DFT results

third transition state in the aqueous cleavage of the Si-O bond of SiF3-OSiH3 (a cluster model of SiO2) by water (helped by HF), 3 further explicit waters, etchant at 1 mol/L, associative path; at this point: 2 H transfers
functional: ωB97M-V/SMD//B3LYP-D4
Wiberg bond order between the central Si and the leaving O: 0.46
IAO partial charge of the central Si: 2.03 e
IAO partial charge of the leaving oxygen atom: -0.90 e

bare Si(100) p(2×2) surface with tilted dimers, C atom (in C2H6ClSi; bonded to 3 H and Si; one of 2 alike) of reacted SiMe2Cl2 (split into C2H6ClSi (on Si) and Cl (on Si)), surface concentration Γ = 0.85 nm⁻²
functional: HSE06 ΔSCF on r2SCAN+rVV10 geometries
remark: its lab check passed, but had no case like this; other products may be lower
BE(C 1s) relative to E_vac of the surface prior to adsorption (single-line experimental calibration): 289.27 eV

the reaction Ta(CH3)3(NH3)Cl2* → Ta(CH3)3Cl2* + NH3* on N-terminated ε-TaN(10-11)
functional: RPBE//rev-vdW-DF2
remark: this method puts whole depositions too far uphill
reaction energy at infinite separation of the adsorbed species: -1.19 eV

Al3 cluster adsorbed on the clean (-111) surface of monoclinic HfO2, unreacted with the surface
functional: rev-vdW-DF2
remark: the same calculation in r2SCAN+rVV10 missed its lab check
energy of the heaped or upright form less the flat-lying form: 0.32 eV

β-Si3N4(0001) with surface group densities of 6.0 nm⁻² (OH) and 6.0 nm⁻² (NH), reaction EtOH → OEt* + H* (by O-H scission, opening one of the surface's Si-N bonds; EtOH = ethanol), 1.50 nm² surface unit cell
functional: optB88-vdW//r2SCAN+rVV10
remark: r2SCAN+rVV10 missed its lab check on barriers; the slab has a lower form
reaction barrier from the adsorbed state: 2.30 eV
ETS − E(separated reactants): 1.47 eV

Al2O3 on Al0.25Ga0.75N(0001), O atom (bonded to 4 Al at 1.85 to 1.97 Å; 2.2 Å from the defect's centre; 2.6 Å into the amorphous Al2O3 from the interface at the Ga face (0001) of Al0.25Ga0.75N) at an O vacancy (charge 0; 0.8 Å into the amorphous Al2O3 from the interface at the Ga face (0001) of Al0.25Ga0.75N) in a stack
functional: HSE06 ΔSCF
remark: atoms' shifts narrowly missed their lab check; one small model of the interface; the glass has partly ordered
O 1s binding energy shift with respect to the same atom without the defect: 0.31 eV

the gas-phase dissociative ionization e⁻ + RuH2Cl → RuH2 + Cl⁺ + 2 e⁻
functional: ωB97M-V//ωB97X-D3(BJ)
remark: not checked against measurements; a species has a lower, rearranged form
thermodynamic threshold energy at 0 K: 16.39 eV

the gas-phase dissociative ionization e⁻ + ZrCl3Br → ZrCl2Br⁺ + Cl + 2 e⁻
functional: PBE0-D3(BJ)//ωB97X-D3(BJ)
remark: not checked against measurements
thermodynamic threshold energy at 0 K: 12.60 eV